Calculated properties

C2H2* + O* -> CHC* + OH* on Rh (100) was studied in harmonic transition-state theory on r2SCAN+rVV10//rev-vdW-DF2 (remark: the same calculation in rev-vdW-DF2 missed its lab check on barriers), where its log10 of the forward rate constant in s⁻¹ at 200 °C, per site at unit coverages equals -0.6, its log10 of the forward rate constant in s⁻¹ at 300 °C, per site at unit coverages equals 1.7, its log10 of the forward rate constant in s⁻¹ at 400 °C, per site at unit coverages equals 3.4 and its log10 of the backward rate constant in site⁻¹ s⁻¹ at 300 °C and unit coverages equals 1.8.

Within r²SCAN, tungsten interstitial in amorphous W36Si14N50 (atom relaxed after insertion at the largest voids, unweighted mean over sites) (remark: this method missed its lab check; a learned potential made the glass; other atoms move most in some hops; single hops understate the barrier to diffusion) is found to have a lowest single-hop migration barrier of 1.89 eV.

The band of the antisymmetric Si-O stretch of O bonded to Ga and Si (one mode per cell) at the reacting site after the step O-H* + O-Si(SiCl3)Cl2* → (O)2Si(SiCl3)Cl* + HCl (earlier: Si2Cl6 binds at O-H and loses Cl as HCl; SiCl3 = trichlorosilyl) on amorphous InGaZnO4 with 6.9 OH/nm² (cell area 1.2 nm²) was studied in r2SCAN+rVV10 (remark: such values missed their lab check in r2SCAN+rVV10; one small patch, and a learned potential made the glass; the product may have lower forms), where its wave number (harmonic) equals 1014 cm^-1 and its harmonic wavenumber ν̃ of the deuterated analogue (D instead of H) equals 1014 cm^-1.

Within HSE06, substitutional Hf on the Al site (Hf_Al) in w-aluminium nitride (charge 0, spin 1/2, about Cs symmetry, nucleus: Hf with 5 N at 2.02 to 2.94 Å, part of the defect and with the most spin) (remark: hardly checked against measurements for such a metal; the orbital term is left out, and may be large; the isotropic part lacks core polarization) is found to have an isotropic component of the ¹⁷⁷Hf hyperfine tensor of 116 MHz and a dipolar ¹⁷⁷Hf hyperfine coupling constant T (A∥ = a_iso + 2T) of 25.2 MHz.

Within r2SCAN on HSE06 geometries, substitutional N on the O site adjacent to the Cu interstitial (N_O–Cu_i) in corundum (aluminium oxide) (charge -1, spin 1/2, about C1 symmetry, nucleus: Cu with 1 N at 1.93 Å, 3 O at 2.01 to 2.29 Å and 2 Al at 2.12 to 2.25 Å, part of the defect, 2.12 Å from the atom with the most spin) (remark: this charge is never the stable one) is found to have a net unpaired spin inside the atomic Voronoi polyhedron of 0.236 electrons.

the gas-phase abstraction Sc(Me-amd)Cp2 + CH3 → Sc(CH3NC(CH3)NCH2)Cp2 + CH4 (Me-amd: N,N'-dimethylacetamidinate) was studied in ωB97M-V//ωB97X-D3(BJ) (remark: this method missed its lab check on activation energies), where its enthalpy of activation at 298 K (doublet pathway, from separated reactants) equals 29.1 kJ/mol.

Within r²SCAN, BaF2 (Fm-3m) (fluorite-type structure, in shear on (001) along [100], other stresses relaxed) is found to have an ε_⊥ (normal to the slip plane) at shear strain γ = 21% of 1.2 %, an ε_⊥ (normal to the slip plane) at shear strain γ = 24.5% of 2.0 % and an ε_⊥ (normal to the slip plane) at shear strain γ = 28% of 3.0 %.

Ga interface diffusion at the Rh(111) ∥ α-quartz SiO2(0001) CSL interface (O-terminated) (13:4 lattice match, 13.9° rotation, strains of -1.5% and -1.5% in SiO2) was studied in r²SCAN (remark: this method missed its lab check; an idealized interface), where its activation energy Q for diffusion parallel to [-101], incl. any defect formation equals 1.56 eV, its activation energy Q for diffusion parallel to [1-21], incl. any defect formation equals 1.56 eV, its change in diffusion activation energy from bulk to boundary (direction of lowest activation energy) equals -1.81 eV and its activation enthalpy of s·δ·D_gb relative to volume diffusion, lowest-energy direction equals -2.48 eV.

Within r²SCAN, Ta on La's site in cubic La2O3 (Ia-3) (on the 24d site with 6 O neighbours at a mean 2.45 Å) (remark: this charge state isn't settled) is found to have a Q_Bader(Ta), q = 0 of 1.94 e.

Substitutional Fe on the Ga site adjacent to the Be interstitial (Fe_Ga–Be_i) in α-gallium(III) nitride (charge +1, spin 2, about Cs symmetry, nucleus: Be with 3 N at 1.65 to 1.77 Å, 1 Fe at 2.24 Å and 4 Ga at 2.27 to 2.61 Å, part of the defect, 2.24 Å from the atom with the most spin) was studied in HSE06, where its A_iso(⁹Be) equals 0.42 MHz, its axial hyperfine constant (A∥ − a_iso)/2 of the ⁹Be nucleus equals -0.81 MHz, its ⁹Be nuclear quadrupolar coupling constant C_Q equals 1.79 MHz, its quadrupole asymmetry parameter equals 0.42, its net unpaired spin inside the atomic Voronoi polyhedron equals -0.005 electrons and its PAW-sphere s spin population of the atom equals -0.001 electrons.

Within r2SCAN+rVV10, the reaction O-H* + AlBr3 → O-AlBr2* + HBr (first ligand exchange) on hydroxylated monoclinic HfO2(-111), with 2.3 terminal OH and 2.3 bridging OH per nm² (1.31 nm² supercell) (remark: other bonds change too; that state lies past the path's highest saddle) is found to have a vibrational zero-point contribution to the adsorption energy ΔE_ads in the pre-reaction complex of 0.05 eV.

One impact of a neutral 25 eV N atom on reconstructed adsorbate-free β-Si3N4(0001) (perpendicular impact, aimed 1.78 Å laterally from a N atom lying 0.8 Å beneath the top and 0.46 Å from a Si atom 1.9 Å beneath the top, 0 K slab) was studied in r2SCAN molecular dynamics (remark: one trajectory, not a mean), where its final KE of the retained atoms (t = 237 fs) equals 6.43 eV, its increase in potential energy at the end of the 237 fs run equals 4.09 eV and its dissipated energy E_diss from damping that mimics the surrounding solid (end of run, 237 fs) equals 14.41 eV.

Within rev-vdW-DF2, SiH3Cl(ads) on Si-terminated t-MoSi2(112) (Cl precoverage = 8.1 nm⁻²) (surface cell area 1.24 nm²) (remark: the surface itself rearranges; the layer has a lower arrangement that the search missed; may include a further rebuilding of the surface) is found to have a d_Si–H of the adsorbed species of 1.49 Å and a d_Si–Cl of the adsorbed species of 2.07 Å.

the N2H4* → NH2NH* + H* step on the (10-15) facet of Ru precovered with 2.2 TMM per nm² (1.35 nm² cell, tmm: trimethylenemethane) was studied in r2SCAN+rVV10//rev-vdW-DF2 (remark: the same calculation in rev-vdW-DF2 missed its lab check on clean surfaces' barriers; the layer has a lower arrangement that the search missed; counts from the reactant's rearranged layer; the search may have missed a lower arrangement of the layer; any barrier to entering the layer is left out), where its E_TS − E(gas-phase reactant) equals -1.32 eV.

Within r2SCAN+rVV10, a zero-bias MIM junction of FE ZrO2(001) (Pca2_1) with W(110) on both sides (8 cation planes thick, bcc W strained to fit the film, abrupt single-domain model, polarization counted from cubic fluorite, with 1/2 O added for each outermost cation at its top interface, polarized toward the top interface) (remark: not checked against measurements) is found to have a top-interface CBO shift from the stoichiometric-interface value of -0.67 eV.

Within HSE06 on r2SCAN+rVV10 geometries, the nonpolar orthorhombic Pbcn polymorph of Hf0.5Zr0.5O2 at cation fractions of 3.12% Ba and 6.25% Ta (relaxed lattice parameters and positions (zero stress), one Zr15Hf14Ta2BaO64 SQS, no configurational averaging) (remark: not checked against measurements) is found to have a ΔE relative to the polar Pca2_1 phase of 2.9 meV per formula unit.

A Ga atom (neighbours O at 1.89, 1.93, 2.02 and 2.05 Å; H at 1.56 Å; nearest metal Ga at 3.01 Å; 1.56 Å from the defect) at interstitial H (charge -1; as H on metal; nearest metals Ga at 1.6 Å, Zn at 2.7 Å, Ga at 3.1 Å, Ga at 3.2 Å and Zn at 3.3 Å) in amorphous indium gallium zinc oxide with an atomic ratio of In:Ga:Zn = 1:4:1 was studied in r2SCAN ΔSCF (remark: not checked against measurements; a learned potential made the glass; usually not the lowest form at this charge; without the cell's charged background, about 0.2 eV higher per unit of positive charge), where its Ga 2p chemical shift in binding energy, referenced to the average of all Ga sites in the defect-free film equals -0.74 eV.

One H2O molecule in a-GeSe2 (lowest-energy solute site in one amorphous cell, centred 2.76 Å from the nearest atom of the solute-free host, minimum solute–host separation r(H–Se) = 2.35 Å) was studied in PBE0-D3(BJ) on r2SCAN+rVV10 geometries (remark: not checked against measurements; a learned potential made the glass), where its ΔE_sol (free gas → dissolved state, negative if exothermic) equals -0.63 eV.

Within RPBE on r2SCAN geometries, substitutional Os on the W site (Os_W) in WN (tungsten mononitride) (Pm-3m) (rich limits from the elemental reference phases or the onset of spontaneous vacancy formation, neglecting secondary compound phases) (remark: not checked against measurements) is found to have an Os impurity formation energy in the W-rich limit, referenced to bulk Os of 1.69 eV and an Os impurity formation energy in the N-rich limit, referenced to bulk Os of 1.21 eV.

A Zn atom (bonded to 4 O; 2.98 Å from the defect) at an O vacancy with one H 3.6 Å away (charge -1; as H on metal; the missing O was bonded to 2 In and 1 Zn; the metals nearest to the vacant site are In at 1.6 Å, In at 2.1 Å, In at 2.2 Å, Zn at 2.6 Å and Zn at 3.1 Å) in amorphous In-Ga-Zn oxide (In:Ga:Zn = 3:1:1) was studied in r²SCAN (remark: not checked against measurements; a learned potential made the glass; it may ionize in a larger cell; metals trap two of the electrons, and in HSE06 such forms are almost never as stable as charge +1; without the cell's charged background, about 0.2 eV higher per unit of positive charge; with the core hole its sign may differ), where its initial-state zinc 1s core-electron binding energy minus its mean value in the film without defects equals -0.12 eV and its initial-state chemical shift of the Zn 1s XPS binding energy from the same atom's defect-free value equals 0.05 eV.

Within LAK with a full core hole on r2SCAN geometries, an O atom (neighbours Zn at 2.00 Å (which has 4 O), In at 2.03 Å (5 O), In at 2.23 Å (6 O), In at 2.39 Å (6 O); 2.11 Å from the defect) at an O vacancy (charge +2; the missing O was bonded to 4 In; nearest metals In at 1.8 Å, In at 2.4 Å, In at 2.9 Å, In at 3.0 Å and Zn at 3.2 Å) in amorphous In-Zn oxide (In:Zn = 5:1) (1 eV broadening, energy scale calibrated to ZnO's measured peak) (remark: such values missed their lab check; a learned potential made the glass) is found to have an O K-edge absorption threshold (taken at a cross-section of 0.25 Mb) of 531.38 eV, an O K-edge XAS intensity-weighted average energy (IWAE, 528–548 eV) of 538.13 eV, a 1st peak energy in O K-XANES (of 2 peaks) of 533.5 eV and an energy of the 2nd of 2 peaks in the O K-edge XANES of 537.4 eV.

wurtzite ZnO with Zr on 4.17% of the cation sites and compensating vacancies on 4.17% of the cation sites (stress-free, one quasi-random Zn44Zr2O48 cell, uniform polarization reversal through the layered hexagonal structure) was studied in r²SCAN (remark: the same calculation in r2SCAN+rVV10 missed its lab check; real films switch at far lower fields), where its ideal coercive field from the steepest point of the switching energy profile, forward equals 13.3 MV/cm and its intrinsic E_c from the steepest slope of the path (backward) equals 12.8 MV/cm.

Within r2SCAN+rVV10, the reaction NMe2* + H* → HNMe2 (ligand's removal by adsorbed hydrogen; following HNMe2 → NMe2* + H*) on W(110) clean surface (1.13 nm² surface cell) (remark: not checked against measurements) is found to have an E_a of 1.74 eV, an E_a,rev (from adsorbed products) of 0.85 eV and an overall energy barrier including desorption (largest rise from any state to a later one) of 2.45 eV.

Within HSE06, substitutional Al on the Si site adjacent to an O vacancy defect (Al_Si–Vac_O) in ZrSiO4 (zirconium orthosilicate) (I41/amd) (charge state 0, total spin 1/2, point group approx. Cs) is found to have a combined contribution of all aluminum atoms to the net spin magnetisation of 0.40 electrons, a combined contribution of all oxygen atoms to the net spin magnetisation of 0.30 electrons, a combined contribution of all silicon atoms to the net spin magnetisation of 0.01 electrons and a combined contribution of all zirconium atoms to the net spin magnetisation of 0.30 electrons.

Within r2SCAN+rVV10, the reaction Zr* + 4 F* + 3 HNMe2(g) → ZrF(NMe2)3(g) + 3 HF(g) at the added Zr atom (originally bonded to 6 F) on β-ZrF4(100) plus one ZrF4 formula unit (1.54 nm² surface cell) (remark: this method missed its lab check on which materials etch) is found to have an overall reaction energy, normalized per atom removed of 5.58 eV.

monoclinic (P21/c) HfO2 with Sc on 6.25% of the cation sites and P on 6.25% of the cation sites (stress-free, one quasi-random Hf28Sc2P2O64 cell) was studied in PBEsol, where its mean static relative permittivity at constant strain equals 17.7, its smallest principal static relative permittivity, strain-clamped equals 15.0, its intermediate principal value of the clamped static dielectric tensor equals 17.3 and its largest eigenvalue of the static dielectric tensor at fixed strain equals 21.0.

wz-GaN with a cation-site In concentration of 8.33% ((0001) film, ε_xx = ε_yy = +2%, single SQS cell (Ga44In4N48)) was studied in r2SCAN+rVV10, where its mean biaxial stress (tension positive) equals 7.9 GPa.

A Cl atom (bonded to Ge of the surface) of reacted Si2Cl6 (split into Cl5Si2 (on Ge) and Cl (on Ge)) on clean Ge(100)-p(2×2) surface with asymmetric dimers (adsorbed at a surface density of 0.78 × 10¹⁴ per cm²) was studied in PBEsol ΔSCF on r2SCAN+rVV10 geometries (remark: not checked against measurements; other products may be lower), where its Cl 2p3/2 BE shift (reference: Cl attached to Si in Si2Cl6 vapor) equals -3.35 eV.

Within RPBE + Boltzmann transport, Lu2Ni2Al (Immm) (remark: the same calculation in r2SCAN missed its lab check) is found to have a ρ_ph along the a axis at 373 K of 15.2 micro-ohm cm, an electron-phonon resistivity at 373 K along [010] of 59.1 micro-ohm cm, a ρ_c(373 K), phonon-limited of 31.3 micro-ohm cm and a ρ_ph,avg at 373 K (average over directions) of 26.2 micro-ohm cm.

Within r2SCAN-D4/SMD//B3LYP-D4, wet-chemical scission of the tin silicate model compound SiF3–OSn(OH)3 at its Si–O linkage by F⁻ in aqueous medium (explicit solvation by 3 further H2O, 1 mol dm⁻³ etchant, by an associative mechanism) (remark: this method missed its lab check; the change with temperature is unreliable; the metal has fewer neighbors than in many solids, so may react far more easily than its film; the metal may hold too few waters; forms with a further bridge, which can be much lower, were left out) is found to have a log10(k_Eyring/s⁻¹) per bond at 80 °C with 1 mol/L etchant of 8.1.

Within r2SCAN with semicore states, an O atom (bonded to 1 Ga and 3 Zn at 1.90 to 2.05 Å) in amorphous indium gallium zinc oxide with an atomic ratio of In:Ga:Zn = 2:1:2 (non-defective cell, melt-quench realization 5) (remark: such values missed their lab check; a learned potential made the glass) is found to have an electric quadrupole coupling constant C_Q of the O-17 nucleus of 3.04 MHz.

N on P's site next to a vacancy of Ga in zinc-blende GaP (F-43m) (charge -2, spin 1/2, about C1 symmetry, nucleus: Ga with 4 P at 2.37 to 2.41 Å, 5.58 Å from the atom with the most spin) was studied in PBEsol on HSE06 geometries, where its net unpaired spin inside the atomic Voronoi polyhedron equals 0.027 electrons.